First-principles data

At the r2SCAN level, Cu2CdIn2Se5 (space group Cm) shows a work of adhesion Wad on Ag(001) (r2SCAN) of 0.73 J/m² and a wetting ratio with the silver (001) surface calculated using the r²SCAN meta-GGA of 0.37.
According to r2SCAN, Zn₃Al₂S₆ (space group #146) has a work of adhesion Wad on Ag(001) (r2SCAN) of 0.63 J/m² and a wetting ratio with the silver (001) surface calculated using the r²SCAN meta-GGA of 0.32.
At the r2SCAN level, brannerite-type ZnV₂O₆ (partner: Ag(001), face: (0 0 1)) shows a work of adhesion Wad on Ag(001) (r2SCAN) of 0.34 J/m², a wetting ratio with the silver (001) surface calculated using the r²SCAN meta-GGA of 0.17 and an interfacial energy with Ag(001) (r2SCAN) of 1.28 J/m².
At the r2SCAN level, γ-Y₂Si₂O₇ shows a work of adhesion Wad on Ag(001) (r2SCAN) of 0.39 J/m², an interfacial energy with Ag(001) (r2SCAN) of 1.79 J/m² and a wetting ratio with the silver (001) surface calculated using the r²SCAN meta-GGA of 0.19.
At the r2SCAN level, Mg₂TaN₃ (space group #36) shows a work of adhesion Wad on Ag(001) (r2SCAN) of 0.61 J/m², an interfacial energy with Ag(001) (r2SCAN) of 1.72 J/m² and a wetting ratio with the silver (001) surface calculated using the r²SCAN meta-GGA of 0.31.
According to r2SCAN, Y₃InO₆ (space group #148) has a work of adhesion Wad on Ag(001) (r2SCAN) of 0.57 J/m², an interfacial energy with Ag(001) (r2SCAN) of 1.76 J/m² and a wetting ratio with the silver (001) surface calculated using the r²SCAN meta-GGA of 0.29.
At the r2SCAN level, CsLaCdSe₃ (space group #63) shows a work of adhesion Wad on Ag(001) (r2SCAN) of 0.05 J/m², an interfacial energy with Ag(001) (r2SCAN) of 1.18 J/m² and a wetting ratio with the silver (001) surface calculated using the r²SCAN meta-GGA of 0.03.
At the r2SCAN level, Ti₃GeO₈ (space group #21) shows a work of adhesion Wad on Ag(001) (r2SCAN) of 0.32 J/m².
At the r2SCAN level, La₂SnTe (space group #15) shows a work of adhesion Wad on Ag(001) (r2SCAN) of 1.04 J/m², an interfacial energy with Ag(001) (r2SCAN) of 0.50 J/m² and a wetting ratio with the silver (001) surface calculated using the r²SCAN meta-GGA of 0.52.